r²SCAN+rVV10 gives an O vacancy with 2 N in place of 2 O beside it near the interface of amorphous HfO2 on monolayer MoS2 (in the amorphous HfO2, 1.1 Å away from interface 1) (remark: one site in one model; involves a charge at which two N have bonded as N2 or its anion; the defect moves or rebonds away from this site; includes a wider rearrangement of the stack; the same calculation in HSE06 missed its lab check) a (+6/+4) charge transition level above the VBM of monolayer MoS2 of 1.13 eV, a (+4/+3) charge transition level above the VBM of monolayer MoS2 of 1.43 eV and a (+3/0) charge transition level above the VBM of monolayer MoS2 of 1.49 eV.